First-principles data

Crystal	System	Method	Magnetisation integrated within the CuI group's atomic spheres at t = 23.72 fs [Bohr magnetons]	Magnetisation integrated within the CuI group's atomic spheres at t = 48.87 fs [Bohr magnetons]	Magnetisation integrated within the CuI group's atomic spheres at t = 75.71 fs [Bohr magnetons]	Magnetisation integrated within the CuI group's atomic spheres at t = 105.79 fs [Bohr magnetons]	Magnetisation integrated within the CuI group's atomic spheres at t = 141.14 fs [Bohr magnetons]	Magnetisation integrated within the CuI group's atomic spheres at t = 188.97 fs [Bohr magnetons]
clean Cu(111) surface after addition of 1.5 I/nm²	recoil ejection of CuI from the surface, kick along the outward normal to the group CuI as a whole with ligands that it shared with its neighbours, which has 9 Cu-Cu and 2 I-Cu bonds to the surface and whose Cu lies 2.22 Å below the highest atom, 0.66 nm² cell at 0 K, one trajectory after a recoil of 5.343 eV	r2SCAN molecular dynamics	0.00	0.00	0.00	0.00	0.00	0.00